With SevenNet-0 (machine-learned potential), we obtain for FeMn2Si2 (Immm, no. 71) (remark: doubtful: it relaxed to a cell whose proportions differ from the given one's by over 8%) a lowest Γ-point phonon frequency excluding acoustic modes (imaginary reported as negative) of 65.51 cm^-1.
Calculations on Mg2Cu (Fm-3m, no. 225) (at the lattice parameters of Mg2Ni) with EAM (force field) yield a lowest Γ-point phonon frequency excluding acoustic modes (imaginary reported as negative) of 217.4 cm^-1.
Calculations on Sn4Pb (P-3m1, no. 164) with MACE-MPA-0 (machine-learned potential) yield a lowest Γ-point phonon frequency excluding acoustic modes (imaginary reported as negative) of 16.28 cm^-1.
Calculations on Os4Pd5 (I4/mmm, no. 139) with PET-OMat-S (machine-learned potential) yield a lowest Γ-point phonon frequency excluding acoustic modes (imaginary reported as negative) of 83.75 cm^-1.
Calculations on Ca2TiO3F2 (P4/nmm, no. 129) with SevenNet-l3i5 (machine-learned potential) yield a lowest Γ-point phonon frequency excluding acoustic modes (imaginary reported as negative) of -42.97 cm^-1.
Calculations on Mn4Co3Fe (P4/mmm, no. 123) with r2SCAN (remark: doubtful) yield a lowest Γ-point phonon frequency excluding acoustic modes (imaginary reported as negative) of 108.9 cm^-1.
Calculations on Cd4SSe2Te (I-42m, no. 121) with PET-MAD-S 1.6 (machine-learned potential) yield a lowest Γ-point phonon frequency excluding acoustic modes (imaginary reported as negative) of 39.38 cm^-1.
With MACE-MPA-0+D3(BJ) (machine-learned potential), we obtain for S2As2O9 (P21/c) a lowest Γ-point phonon frequency excluding acoustic modes (imaginary reported as negative) of 27.28 cm^-1.